AgCuBr2 (R3m), (11-20) surface, 8.4 Å film | PBEsol | ionization energy 5.27 eV
Ga4Te3S (Cm) | LDA (remark: doubtful) | electron effective mass m* 0.33 m_0
Pt3Cd (Pm-3m), (111) surface, 11.5 Å film | r²SCAN+rVV10 | electron work function 5.07 eV
W2S3Se (P3m1), neutral O interstitial, 36 atoms/cell | HSE06@PBE | calculated width of the largest electronic gap close to E_F 0.858 eV | calculated energy of the lowest unoccupied state relative to the highest occupied state 0.858 eV
paraelectric antimony sulfoiodide, Si at the Sb position, on 1 of 8 sublattice sites | r²SCAN+D3(BJ) | net spin magnetic moment per cell 0.998 Bohr magnetons | maximum local spin moment 0.267 Bohr magnetons
TiCd (P4/nmm), (100) surface, 8.6 Å film | PBEsol | electron work function 3.90 eV
Ga3AsP2 (P21) | PBEsol | length of lattice vector a 3.884 Å | cell length b 6.402 Å | unit-cell parameter c 10.27 Å
RuO2 (P42/mnm), (001) surface, 4.7 Å film | PBE | surface energy 1.97 J m⁻²
ZrSn2S6 (C2/m) | HSE06@PBE | calculated E_gap 1.54 eV
Rb2SnF6 (P-3m1), (10-10) surface, 5.4 Å film | PBE | ionization energy 7.13 eV
Si5C(11-20) (P3m1), 5.4 Å slab | r2SCAN | calculated E_gap 0.00 eV
MgHgTe2 (R3m) | rVV10 (remark: doubtful: it includes the strain energy of another functional's geometry) | E_f -0.43 eV atom⁻¹